Simulation summary

When NaAgSe (F-43m, cubic) is calculated with DFT-PBEsol, the lowest Γ-point phonon frequency excluding acoustic modes (imaginary reported as negative) is 88.06 cm⁻¹.
We ran PET-MAD-S 1.6 (machine-learned potential) on Au5In (P-62m, hexagonal) and found that its lowest Γ-point phonon frequency excluding acoustic modes (imaginary reported as negative) is 43.22 cm⁻¹.
We ran HSEsol on ZrPtIn (P-62m, hexagonal) and found that its lowest Γ-point phonon frequency excluding acoustic modes (imaginary reported as negative) is 77.04 cm⁻¹.
We ran DFT-r2SCAN on BaSrCa2Si2 (Pmn21, orthorhombic) and found that its lowest Γ-point phonon frequency excluding acoustic modes (imaginary reported as negative) is 59.44 cm⁻¹.